Calculated properties

* gaseous AsMe2(NMe2): PBE0-D3(BJ) permanent dipole moment 1.03 D, orbital energy of the HOMO -6.16 eV, computed E_LUMO − E_HOMO 5.94 eV, ZPVE 409.4 kJ mol⁻¹, S°(298 K) 401 J/(mol K), harmonic wavenumber of the strongest infrared band 3042 1/cm
* Hf₀.₅Zr₀.₅O₂ in the polar orthorhombic Pca2_1 structure doped with Ge at 3.12% of cation sites and containing uncompensated O vacancies at 1.56% of O sites, stress-free, one quasi-random Zr16Hf15GeO63 cell: r2SCAN+rVV10 calculated density 8.063 g/cm^3, effective polar phonon frequency 300 1/cm
* AlCl₃/NiSi(010), clean surface, Pnma setting (b shortest), coverage 0.89 per nm², intact: r2SCAN+rVV10 (remark: not checked against measurements; the thin slab distorts; the surface is metastable, as it has a lower form) adsorption energy referenced to half a gas-phase Al₂Cl₆ molecule -1.53 eV
* tetragonal ZrO₂ in P42/nmc with La at 12.5% and Ge at 6.25% of the cation sites and O vacancies at 3.12% of the O sites for charge neutrality, stress-free, one quasi-random Zr26La4Ge2O62 cell: hybrid DFT (HSE06) (remark: not checked against measurements; the tetragonal cell is distorted, and is tetragonal only on average) tr(ε_∞)/3 4.54
* H-terminated AlN(0001) apart from the reaction site, reaction C2H5* → C2H5(g) (desorption of a radical) at a surface Al atom, H on three top atoms in four, a neighbouring Al bears H, 1.00 nm² cell: ωB97M-V//r2SCAN+rVV10 (remark: not checked against measurements) desorption energy (E_des) 4.20 eV
* alpha-alumina, P_Al center, net spin 1 μB at charge +1 and 0 μB at charge 0: DFT (r2SCAN) (remark: one charge is never the lowest (negative U)) ΔQ in the one-dimensional configuration coordinate diagram (+1/0) 1.57 amu^½ Å, maximum atomic displacement between charge states +1 and 0 0.14 Å
* the reaction Ta(CH3C(CH2)CH3)I4* → TaI4* + CH3C(CH2)CH3* on Al-terminated Al3Ta(110): r2SCAN+rVV10//rev-vdW-DF2 (remark: the same calculation in rev-vdW-DF2 missed its lab check; close to its periodic image, so may depend on the cell's size) forward activation barrier from the adsorbed reactant 0.40 eV
* 5-layer MoSe₂ with AbA CaC AbA CaC AbA stacking, sites lettered from the bottom, anions in capitals: DFT-LDA (remark: not checked against measurements) absolute VBM position (referenced to the vacuum above) -5.211 eV, conduction band minimum relative to the top vacuum level -4.389 eV